First-principles data

DFT-LDA run on ScInAl2As4 (space group P3m1), -1.5% isotropic strain within the (0001) plane finished: direction-averaged hole mass m_h (harmonic mean) = 0.287 m0, strain energy = 4.200 meV atom⁻¹, mean in-plane stress (negative in compression) = -1.803 GPa
GGA-PBEsol run on ordered Ga0.5Al0.5BN2 (space group P3m1) finished: heat of formation = -0.84 eV/atom
r2SCAN+D3(BJ) run on HgSiO3 (space group R32) finished: direction-averaged hole mass m_h (harmonic mean) = 1.152 m0
GGA-PBEsol run on wurtzite aluminum antimonide (space group P63mc), +0.75% isotropic strain within the (0001) plane (remark: doubtful) finished: direction-averaged optical dielectric constant = 11.83, static refractive index n(0) averaged over directions = 3.440; vs measured: unstrained AlSb (cubic, F-43m): electronic permittivity 10.24; unstrained AlSb (zincblende, F-43m): refractive index 3.4 (at 785 nm)
rSCAN run on Mn3Co3Sn2 (space group P-4m2), -1.6% isotropic strain within the (001) plane finished: total magnetic moment per atom = 1.84 μB/atom
rev-vdW-DF2 run on ordered W0.25Mo0.75Te2 (space group Pmm2), under +3% shear between [010] and [001] finished: avg. NN distance r_NN = 2.729 angstrom, smallest first-neighbour distance of tellurium = 2.728 angstrom, maximum first-shell Te–neighbour separation r_max = 2.738 angstrom
r²SCAN run on Cs2Cu2TiSe4 (space group P42/mcm), pressurized to 2 GPa finished: electron effective mass = 0.75 m0
DFT-LDA run on WMoO6 (space group P21) finished: computed direct gap E_g,dir = 1.029 eV
GGA-PBE run on Sr2RuNbO6 (space group P4/mmm), uniaxially strained by -2% along [110] finished: DOS near E_F (about ±0.2 eV) = 0.243 states/eV per atom, maximum spin magnetic moment on a single atom = 0.872 μB, strain energy = 3.436 meV atom⁻¹, uniaxial tensile stress (negative in compression) = -4.064 GPa
r²SCAN run on Ta5WN3 (space group Cm), -3% biaxial strain in the (100) plane, other dimensions held finished: DOS near E_F (about ±0.2 eV) = 0.382 states/eV per atom, strain energy = 58.59 meV atom⁻¹, mean in-plane stress (negative in compression) = -25.48 GPa
GGA-PBEsol run on Al3PAsSb (space group P3m1) finished: direction-averaged hole mass m_h (harmonic mean) = 0.237 m0
GFN1-xTB (tight binding) run on V3CN2 (space group C2/m) (remark: without LO-TO splitting) finished: highest phonon wavenumber at q = 0 (without LO–TO splitting) = 511 cm-1